| Compound | Space group | Functional | Bulk modulus B_0 [GPa] |
|---|---|---|---|
| Pb2CdTeO6 | P21/c | r2SCAN meta-GGA | 99 |
| FeB-type HfSi | Pnma | r2SCAN+rVV10 | 162 |